Simulation summary

Calculations on CrFeAl12 (Amm2) with DFT-r2SCAN yield a mean Cr Bader volume of 24.4 Å³, a mean Fe Bader volume of 30.9 Å³ and a mean Al Bader volume of 13.0 Å³.
Calculations on CaPdZn intermetallic (Pnma) with DFT-r2SCAN yield a mean Ca Bader volume of 14.0 Å³, a mean Pd Bader volume of 27.3 Å³ and a mean Zn Bader volume of 18.6 Å³.
Calculations on barium sulphate (P21/c) with DFT-r2SCAN yield a mean Ba Bader volume of 23.7 Å³, a mean S Bader volume of 3.5 Å³ and a mean O Bader volume of 16.1 Å³.
Calculations on FrAcF4 (P4/mmm) with DFT-r2SCAN yield a mean Fr Bader volume of 38.6 Å³, a mean Ac Bader volume of 21.8 Å³ and a mean F Bader volume of 16.4 Å³.
Calculations on PtAg4Au intermetallic (P4/mmm) with DFT-r2SCAN yield a mean Pt Bader volume of 18.2 Å³, a mean Ag Bader volume of 16.1 Å³ and a mean Au Bader volume of 18.8 Å³.
With DFT-r2SCAN, we obtain for FePtCu intermetallic (P21/m) a mean Fe Bader volume of 10.4 Å³, a mean Pt Bader volume of 18.0 Å³ and a mean Cu Bader volume of 11.2 Å³.
With DFT-r2SCAN, we obtain for L12 Cu3Zn a mean Cu Bader volume of 12.0 Å³ and a mean Zn Bader volume of 11.7 Å³.
Calculations on SrCaAu2Ge2 (strontium calcium gold germanide) (P-3m1) with DFT-r2SCAN yield a mean Sr Bader volume of 19.5 Å³, a mean Ca Bader volume of 13.8 Å³, a mean Au Bader volume of 29.7 Å³ and a mean Ge Bader volume of 25.0 Å³.
With DFT-r2SCAN, we obtain for AlP3O9 (Cc) a mean Al Bader volume of 3.2 Å³, a mean P Bader volume of 2.8 Å³ and a mean O Bader volume of 15.4 Å³.
With r2SCAN+U+rVV10, we obtain for KTlMnCl4 (potassium thallium manganese chloride) (P21/m) a mean K Bader volume of 21.1 Å³, a mean Tl Bader volume of 31.5 Å³, a mean Mn Bader volume of 13.5 Å³ and a mean Cl Bader volume of 34.1 Å³.
Calculations on CaNb3Se6 (calcium niobium selenide) (P63/mcm) with DFT-r2SCAN yield a mean Ca Bader volume of 14.4 Å³, a mean Nb Bader volume of 14.4 Å³ and a mean Se Bader volume of 29.8 Å³.
With DFT-r2SCAN, we obtain for Ti6IrN4 (titanium iridium nitride) (Cmcm) a mean Ti Bader volume of 8.9 Å³, a mean Ir Bader volume of 24.9 Å³ and a mean N Bader volume of 11.6 Å³.
Calculations on KLiSnBr6 (potassium lithium tin bromide) (P-31c) with r2SCAN+rVV10 yield a mean K Bader volume of 21.9 Å³, a mean Li Bader volume of 3.8 Å³, a mean Sn Bader volume of 14.6 Å³ and a mean Br Bader volume of 40.3 Å³.
Calculations on bismuth orthotantalate (C2/c) with DFT-r2SCAN yield a mean Bi Bader volume of 19.8 Å³, a mean Ta Bader volume of 9.3 Å³ and a mean O Bader volume of 16.3 Å³.
Calculations on BaGaWO5 (barium gallium tungsten oxide) (C2/c) with r2SCAN+U yield a mean Ba Bader volume of 23.4 Å³, a mean Ga Bader volume of 9.2 Å³, a mean W Bader volume of 9.7 Å³ and a mean O Bader volume of 14.5 Å³.
With DFT-r2SCAN, we obtain for La4ZnN2 (Cmcm) a mean La Bader volume of 24.9 Å³, a mean Zn Bader volume of 32.5 Å³ and a mean N Bader volume of 17.1 Å³.